B3LYP-D4/C-PCM with 12 explicit outer waters gives the aqueous [Ce(C8H4O4)(H2O)8]⁺ ion (tricapped trigonal prismatic, doublet, ligand bound by 1 carboxyl O; ligand, in any protonation state: phthalate) an avg. d(Ce–O_carboxyl) of 2.470 Å, an average Ce–O_w bond distance of 2.637 Å, a no. of H-bonds donated to outer H₂O of 11 and a total number of HBs accepted from the outer solvating waters of 8.
B3LYP-D4/C-PCM with 12 explicit outer waters gives aqueous [Ce(C5H8NO2)(H2O)7]²⁺ (tricapped trigonal prismatic, doublet, ligand bound by 1 amine N and 1 carboxyl O; ligand, in any protonation state: L-prolinate) an avg. d(Ce–O_carboxyl) of 2.454 Å, a Ce–N(ligand amine) distance (mean) of 2.683 Å, an average Ce–O_w bond distance of 2.632 Å, a no. of H-bonds donated to outer H₂O of 13 and a total number of HBs accepted from the outer solvating waters of 6.